Crystal; Space group; Method; Remark; Formation energy from the elements [eV atom⁻¹]
MgScTiCSn; Pmmm; SOGGA; -; -0.5
HfZr3N4; Pmmm; DFT (PBEsol); -; -1.9
Ba₂Sr₂AsSbI₂; P2/m; DFT-LDA; doubtful: it includes the strain energy of another functional's geometry; -1.5
WTi2Pt; P4/mmm; DFT-LDA; -; -0.6
TaTi3V2Cu2; Pmm2; r2SCAN+D3(BJ); -; 0.0
CaScTaIr₂; I4̄m2; optB88-vdW; -; -0.7
V₃Mn₆AlGa₂; Immm; SevenNet-0 (machine-learned potential); -; -0.3
SnPb₃CGe₃; P3m1; WC; doubtful: it includes the strain energy of another functional's geometry; 0.7